| crystal | system | theory | remark | log10 of the desorption rate constant in s⁻¹ (200 °C) | log10 of the desorption rate constant in s⁻¹ (300 °C) | log10 of the desorption rate constant in s⁻¹ (400 °C) |
|---|---|---|---|---|---|---|
| SiClF3 on the Ni/Si-terminated NiSi(010) surface (b < a < c setting) | - | detailed balance with unit sticking on r2SCAN+rVV10//rev-vdW-DF2 | the same calculation in rev-vdW-DF2 missed its lab check on binding energies | 12.8 | 13.1 | 13.4 |
| Al(CH3)2Br on Mo(321) | - | detailed balance with unit sticking on RPBE//rev-vdW-DF2 | the same calculation in rev-vdW-DF2 missed its lab check on binding energies; some starts fell apart, so it may be short-lived | 2.7 | 5.4 | 7.3 |
| 1,3-cyclohexadiene adsorbed on Rh(211) | chd: 1,3-cyclohexadiene | detailed balance with unit sticking on RPBE//rev-vdW-DF2 | the same calculation in rev-vdW-DF2 missed its lab check on binding energies | 2.1 | 4.8 | 6.7 |
| CHCOH on Ru(0001) | - | detailed balance with unit sticking on rev-vdW-DF2 | this method missed its lab check on binding energies | -20.5 | -13.8 | -9.2 |
| SiH4 adsorbed on Ni(111) | - | detailed balance with unit sticking on RPBE//rev-vdW-DF2 | the same calculation in rev-vdW-DF2 missed its lab check on binding energies; some starts fell apart, so it may be short-lived | 3.7 | 5.6 | 6.9 |
| AlCp adsorbed on Al/Ir-terminated IrAl(110) | - | detailed balance with unit sticking on r2SCAN+rVV10//rev-vdW-DF2 | the same calculation in rev-vdW-DF2 missed its lab check on binding energies | -24.4 | -17.3 | -12.4 |
| Ru(CO)4 adsorbed on Ru/Si-terminated CsCl-type RuSi(110) | - | detailed balance with unit sticking on r2SCAN+rVV10//rev-vdW-DF2 | the same calculation in rev-vdW-DF2 missed its lab check on binding energies | -20.6 | -13.9 | -9.2 |
| CH2CCH2 on Ir(211) | - | detailed balance with unit sticking on rev-vdW-DF2 | this method missed its lab check on binding energies | -13.2 | -7.8 | -4.0 |
| AlH(N(CH3)2)2 adsorbed on Al-terminated γ-TiAl(110) | - | detailed balance with unit sticking on r2SCAN+rVV10//rev-vdW-DF2 | the same calculation in rev-vdW-DF2 missed its lab check on binding energies; the slab's lower magnetic state isn't used | -13.0 | -7.3 | -3.3 |
| SiF3CH3 adsorbed on Si-terminated hexagonal MoSi2(10-11) | - | detailed balance with unit sticking on optB88-vdW//rev-vdW-DF2 | the same calculation in rev-vdW-DF2 missed its lab check on binding energies | 11.7 | 12.3 | 12.6 |
| Al(N(CH3)2)Cl2 adspecies on the (111) surface of Al/Sc-terminated Al3Sc | - | detailed balance with unit sticking on rev-vdW-DF2 | this method missed its lab check on binding energies | -2.7 | 0.9 | 3.4 |
| Cu(acac)2 adsorbed on Al-terminated θ-CuAl2(001) | acac: acetylacetonate | detailed balance with unit sticking on RPBE//rev-vdW-DF2 | the same calculation in rev-vdW-DF2 missed its lab check on binding energies; a bond is so stretched that an adsorbate may be little more than its pieces | -2.4 | 1.5 | 4.1 |
| dmbd adsorbed on Al-terminated RuAl(100) | dmbd: 2,3-dimethylbutadiene | detailed balance with unit sticking on RPBE//rev-vdW-DF2 | the same calculation in rev-vdW-DF2 missed its lab check on binding energies | 8.8 | 10.4 | 11.5 |
| ZnCl2 adsorbed on Cu(111) | - | detailed balance with unit sticking on r2SCAN+rVV10//rev-vdW-DF2 | the same calculation in rev-vdW-DF2 missed its lab check on binding energies; some starts fell apart, so it may be short-lived | -2.2 | 0.8 | 2.8 |
| CH3CH(CH3)NCH2 adsorbate on CoSi2(111), Si-terminated | - | detailed balance with unit sticking on optB88-vdW//rev-vdW-DF2 | the same calculation in rev-vdW-DF2 missed its lab check on binding energies | 3.5 | 6.1 | 7.9 |
| AlCpCl2 adsorbed on Al/Rh-terminated RhAl(110) | - | detailed balance with unit sticking on r2SCAN+rVV10//rev-vdW-DF2 | the same calculation in rev-vdW-DF2 missed its lab check on binding energies | -12.7 | -7.2 | -3.4 |
| AlH2(CH3)* on Al/Ni-terminated NiAl(110) | - | detailed balance with unit sticking on optB88-vdW//rev-vdW-DF2 | the same calculation in rev-vdW-DF2 missed its lab check on binding energies | -3.9 | -0.2 | 2.3 |
| Al-terminated Al3Ta(110) with an adsorbed Br atom | - | detailed balance with unit sticking on optB88-vdW//rev-vdW-DF2 | the same calculation in rev-vdW-DF2 missed its lab check on binding energies | -22.3 | -16.0 | -11.6 |
| SiF3CH3 on W(110) | - | detailed balance with unit sticking on r2SCAN+rVV10//rev-vdW-DF2 | the same calculation in rev-vdW-DF2 missed its lab check on binding energies | 11.3 | 11.9 | 12.3 |
| SiCl3F/C54-TiSi2(111) (Si-terminated) | - | detailed balance with unit sticking on r2SCAN+rVV10//rev-vdW-DF2 | the same calculation in rev-vdW-DF2 missed its lab check on binding energies | 12.7 | 13.2 | 13.5 |
| Al(C2H5)3 adsorbed on Al/Co-terminated CoAl(110) | - | detailed balance with unit sticking on r2SCAN+rVV10//rev-vdW-DF2 | the same calculation in rev-vdW-DF2 missed its lab check on binding energies; some starts fell apart, so it may be short-lived; the slab's lower magnetic state isn't used | -1.1 | 2.3 | 4.6 |
| NO on Co(0001) | - | detailed balance with unit sticking on r2SCAN+rVV10//rev-vdW-DF2 | the same calculation in rev-vdW-DF2 missed its lab check on binding energies | -8.2 | -3.9 | -0.9 |